Calculated properties

Q: What does r2SCAN give for one additional Mg atom in an amorphous borosilicate network with four B atoms per 15 Si atoms (charge state q = +2, lowest-energy site per supercell, averaged over supercells) (remark: this method missed its lab check; the glass is a bond-switching model)?
A: The distance from Mg to its nearest atom is 2.02 Å.